Calculated properties

compound & space group & functional & computed band-gap energy [eV] \\
\hline
Ti$_3$CuAl$_2$ intermetallic & P3m1 & HSE06 & 0.00 \\
Sc$_4$As$_3$Se & Pm$\bar{3}$m & HSE06 & 0.00 \\
KLaIn$_2$Br$_6$ (potassium lanthanum indium bromide) & R3 & HSE06 & 4.12 \\
Ta$_2$VRh intermetallic & P4/mmm & LDA & 0.00 \\